First-principles data

| crystal | space group | system | method | remark | result |
|---|---|---|---|---|---|
| Ru2RhAl3 | P-3m1 | - | mBEEF | - | average DOS within approximately ±0.2 eV of the Fermi level 0.462 states/eV per atom |
| CaTaN$_{2}$ | R$\bar{3}$m, No. 166 | - | HISS+SOC | - | average DOS within approximately ±0.2 eV of the Fermi level 0.254 states/eV per atom; mean magnitude of the group velocity on the Fermi surface 7.276 10⁵ m/s |
| IrRhCoAl$_{3}$ (110) | P4mm, No. 99 | 6.2-Å-thick slab | LDA | - | average DOS within approximately ±0.2 eV of the Fermi level 0.683 states/eV per atom; highest spin magnetic moment among all atomic sites 0.000 μB |
| PtTe5 | P2/m | (100) surface, 5.1 Å film | HSE | - | average DOS within approximately ±0.2 eV of the Fermi level 0.442 states/eV per atom |
| Ta$_{3}$VW$_{2}$ (110) | P4/mmm, No. 123 | 9.0-Å-thick slab | SOGGA | - | average DOS within approximately ±0.2 eV of the Fermi level 1.085 states/eV per atom |
| CaAu2AgAl2 | P-3m1 | (11-20) surface, 4.4 Å film | rMS-RPBEl | doubtful | average DOS within approximately ±0.2 eV of the Fermi level 0.643 states/eV per atom |
| Y$_{5}$Au$_{4}$Al (101) | P4/mmm, No. 123 | 3.5-Å-thick slab | GGA-PBEsol | - | average DOS within approximately ±0.2 eV of the Fermi level 1.280 states/eV per atom |
| Sr$_{2}$P (110) | Fd$\bar{3}$m, No. 227 | 11.0-Å-thick slab | optB88-vdW | - | average DOS within approximately ±0.2 eV of the Fermi level 0.368 states/eV per atom |
| Pt6Ni5Al | C2/m | (100) surface, 12.9 Å film | HSE | - | average DOS within approximately ±0.2 eV of the Fermi level 0.265 states/eV per atom; spin polarization near the Fermi level -13.25 %; highest spin magnetic moment among all atomic sites 1.325 μB |
| Ag$_{3}$Sn (100) | Imm2, No. 44 | 4.7-Å-thick slab | LDA | - | average DOS within approximately ±0.2 eV of the Fermi level 0.238 states/eV per atom |
| CoAuIn | P3m1, No. 156 | - | v2-sregTM | - | average DOS within approximately ±0.2 eV of the Fermi level 0.586 states/eV per atom; spin polarization near the Fermi level -36.41 %; highest spin magnetic moment among all atomic sites 1.299 μB |
| Ru3PtGa4 | R-3m | (10-10) surface, 4.9 Å film | r²SCAN | - | average DOS within approximately ±0.2 eV of the Fermi level 0.860 states/eV per atom |